La₂PdSn₄ [Amm2] by r²SCAN -> E_form -0.8 eV/atom
Na₃Pd₄P [P4/mmm] by r²SCAN -> E_form -0.2 eV/atom
Ni₂ZrTe₂ [P-3m1] by PBE -> V/N 24 Å^3/atom
Pb(BF₄)₂ [P-4] by HSE06 -> calculated band gap 7.1 eV
Sm₂ONCl [P3m1] by r²SCAN (remark: 4f levels left out) -> calculated band gap 2.9 eV
Nb2OS5 [P-1] by r2SCAN+rVV10 -> ρ 4.11 g/cm³, cohesive energy of the solid 5.11 eV/atom
Li₂MgIn₃ [Pmma] by r²SCAN -> solar absorptivity of a planar surface 19 %, localised surface plasmon Q factor (−ε_1/ε_2) for 250 nm light 2.34, power reflection coefficient at 250 nm 75 %, luminous transmittance in daylight (10 nm film) 24 %, polarised reflectance contrast ΔR at 250 nm 8 points
lead tetraiodide [I-42m] by r²SCAN -> principal EFG component V_zz at I 87.14 10²¹ V/m², iodine quadrupole asymmetry parameter 0.11, ¹²⁷I NQCC 1449.6 MHz
LiMnSb [P6₃mc] by r2SCAN+rVV10 -> electron DOS mass 1.30 m_0, smallest principal value of the conduction-band effective mass tensor 0.60 m_0, effective electron mass m_n* in the direction of largest mass 1.03 m_0, splitting between the lowest and next conduction bands at the conduction band minimum 0.15 eV, hole density-of-states effective mass 3.39 m_0, hole effective mass in the lightest direction 0.65 m_0
fluorite-type lutetium dihydride by r2SCAN+rVV10 -> net spin moment 0.0 Bohr magnetons per atom
CaNbB₄ [P6/mmm] by r²SCAN -> line resistivity at 8 nm linewidth and 300 K (square cross-section, r2SCAN) 25.4 μΩ-cm
LiPdBe₂ [Fm-3m] by anisotropic Eliashberg theory in PBEsol -> T_c obtained by solving the anisotropic Eliashberg equations 3.7 K